DFT results

We ran DFT-r2SCAN on Mg2TaNi3Bi3 (Cc) and found that its per-atom electron population of the occupied Bi(6p) states is 4.0 and its DOS-weighted average of E − E_VBM over occupied Bi 6p states is -3.76 eV.

We ran DFT-r2SCAN on monoclinic double perovskite La2MgHfO6 and found that its per-atom electron population of the occupied La(5d) states is 1.2, its DOS-weighted average of E − E_VBM over occupied La 5d states is -2.14 eV, its per-atom electron population of the occupied La(4f) states is 0.2, its DOS-weighted average of E − E_VBM over occupied La 4f states is -1.23 eV, its per-atom electron population of the occupied Hf(5d) states is 1.7 and its DOS-weighted average of E − E_VBM over occupied Hf 5d states is -2.55 eV.

When C4H11NO6P2 (P-1) is calculated with r²SCAN+rVV10, the per-atom electron population of the occupied C(2p) states is 3.0, the DOS-weighted average of E − E_VBM over occupied C 2p states is -3.85 eV, the per-atom electron population of the occupied H(1s) states is 0.6, the DOS-weighted average of E − E_VBM over occupied H 1s states is -5.30 eV, the per-atom electron population of the occupied P(3p) states is 1.3 and the DOS-weighted average of E − E_VBM over occupied P 3p states is -5.26 eV.

When Ni8Zn2In (C2/m) is calculated with DFT-r2SCAN, the per-atom electron population of the occupied Ni(3d) states is 8.9, the barycentre of the filled part of the Ni 3d band referenced to the Fermi energy is -1.83 eV, the per-atom electron population of the occupied Zn(3d) states is 10, the barycentre of the filled part of the Zn 3d band referenced to the Fermi energy is -7.40 eV, the per-atom electron population of the occupied In(5s) states is 1.3 and the barycentre of the filled part of the In 5s band referenced to the Fermi energy is -7.01 eV.